Simulation summary

Calculations on the (111) surface of NiIrP (F-43m) (no spin) with r2SCAN yield a specific surface energy of 1.5 J/m2.
With r2SCAN, we obtain for a (101)-oriented RhYSi surface (Pnma, no. 62) a specific surface energy of 1.2 J/m2.
Calculations on the (221) surface of Tb3AlS6 (Cmc21) with r2SCAN+rVV10 yield a specific surface energy of 0.8 J/m2.
With r2SCAN, we obtain for a (10-12)-oriented ZnNiCa surface (P-62m, no. 189) (no spin) (remark: perhaps lowered by a distortion) a specific surface energy of 0.8 J/m2.